Compound, Space group, System, Method, Remark, Result
Ca3NSb, Pm-3m, -, DFT-PBEsol, -, wavenumber of the lowest-lying optical phonon at the Brillouin zone centre (negative if imaginary) 109.5 cm-1
MoN3TiV, Imm2, external pressure of 9 GPa, DFT (LDA), -, density of states within about 0.2 eV of the Fermi energy 0.614 states/eV per atom
lutetium scandate, R3m, in the unit cell of InScO3, DFT-PBE, -, directional harmonic mean hole mass ⟨1/mh*⟩⁻¹ 0.883 m_0
cuprous bromide-IV, -, "ε_biax = +2.25% in the (001) plane, all other strains zero", PBE+D3(BJ), -, longest Cu–X distance (X = first-shell neighbor) 2.745 Å
AlLa3, Pm-3m, -, DFT-PBE, -, wavenumber of the lowest-lying optical phonon at the Brillouin zone centre (negative if imaginary) 39.11 cm-1
AlFeO6Y2, P4/mmm, external pressure of 12 GPa, DFT-PBE, -, volume per atom 10 A^3/atom
LuGa2AlO6, R3, -, WC, -, directional harmonic mean hole mass ⟨1/mh*⟩⁻¹ 2.009 m_0
1T-hafnium diselenide, -, -, MACE-MPA-0+D3(BJ) (machine-learned potential), -, G_Hill 25.81 GPa; polycrystalline Young's modulus (Hill) 60.51 GPa; elastic constant C11 113.8 GPa; elastic constant C12 13.48 GPa; elastic constant C13 5.66 GPa; elastic constant C33 38.25 GPa
Co6Ge5SiZr, P6mm, -, DFT-PBE, -, calculated bandgap 0.0 eV
GeHgSTe, P4/mmm, -, WC, -, density of states within about 0.2 eV of the Fermi energy 0.254 states/eV per atom; average Fermi velocity 7.100 10⁵ m/s
COPbV, P3m1, -, DFT (r2SCAN), -, DOS at the Fermi level 0.168 states/eV per atom; average Fermi velocity 6.238 10⁵ m/s
ordered Mg0.25Zn0.75S, Pm, -, vdW-DF-C09, -, directional harmonic mean hole mass ⟨1/mh*⟩⁻¹ 0.465 m_0
YCuCoP2, I-4m2, -1.5% uniaxial strain along [001], CHGNet 0.3.0 (machine-learned potential), -, volume per atom 14 A^3/atom
BAs, -, sheet, DFT-PBEsol, -, average nearest-neighbor distance ⟨dNN⟩ 1.946 Å; thickness d from the bottommost to the topmost atom 0.000 Å; a-axis lattice constant 3.370 Å; mean distance between the arsenic site and the 3 closest atoms 1.946 Å
LiNiF4, Cmmm, -, SevenNet-0 (machine-learned potential), -, volume per atom 11 A^3/atom
1T-hafnium disulphide, P-3m1, -, GW (G₀W₀@LDA), "doubtful: differences from other cells or methods may come from unequal k-meshes, smearings or other settings", calculated min. direct gap 2.824 eV
Al2GaPtRu2, Cmmm, external pressure of 5 GPa, DFT-PBE, -, volume per atom 14 A^3/atom
As4B2Ba3, P212121, external pressure of 2 GPa, DFT-PBEsol, -, directional harmonic mean hole mass ⟨1/mh*⟩⁻¹ 1.742 m_0
HfO6Pb2Sn, P4/mmm, in the unit cell of Pb2TiSnO6, r2SCAN+rVV10, -, directional harmonic mean hole mass ⟨1/mh*⟩⁻¹ 0.491 m_0
ordered V5Sn1.5Si1.5, P-62m, in the unit cell of V10Ge3Si3, DFT-PBE, -, density of states within about 0.4 eV of the Fermi energy 0.788 states/eV per atom
TiO2, P42/nmc, -, r2SCAN+SOC, -, wavenumber of the lowest-lying optical phonon at the Brillouin zone centre (negative if imaginary) -69.81 cm-1
Ga2GeTe4, R-3m, -, optB86b-vdW, doubtful: it includes the strain energy of another functional's geometry, ΔHf -0.2 eV atom⁻¹
cubic BaCl2, Fm-3m, -, WC, -, directional harmonic mean hole mass ⟨1/mh*⟩⁻¹ 1.155 m_0
GeSi5, P3m1, +1.5% biaxial strain in the (0001) plane, optB88-vdW, without LO-TO splitting, maximum zone-center phonon frequency (no LO-TO splitting) 487 cm-1